Computed values

With harmonic transition-state theory on rev-vdW-DF2, we obtain for the reaction MoHCp(CO)3* → MoHCp(CO)2* + CO* on Mo(110) precovered with 9.1 NH per nm² (1.75 nm² cell) (remark: this method missed its lab check on clean surfaces' barriers; an adsorbed state may be short-lived; it may split as it lands; the layer has a lower arrangement that the search missed; may be too fast, as any rise to the separated fragments isn't counted) a log10 of the forward rate constant in s⁻¹ at 200 °C of 10.0, a log10 of the forward rate constant in s⁻¹ at 300 °C of 10.6 and a log10 of the forward rate constant in s⁻¹ at 400 °C of 11.0.
With harmonic transition-state theory on optB88-vdW//rev-vdW-DF2, we obtain for CH3CHCH2* dissociation to CH2CHCH2* and H* on the Al/Rh-terminated RhAl(110) surface at a preadsorbed Al(CH3) coverage of 5.9 nm⁻² (1.01 nm² cell) (remark: the same calculation in rev-vdW-DF2 missed its lab check on clean surfaces' barriers; the layer rearranges into a higher form than its reference, and a lower one may exist) a log10 of the forward rate constant in s⁻¹ at 200 °C of -16.1, a log10 of the forward rate constant in s⁻¹ at 300 °C of -11.4, a log10 of the forward rate constant in s⁻¹ at 400 °C of -8.2 and a log10(s_r) at 300 °C, with s_r the reactive sticking coefficient without blocking by the layer of -24.5.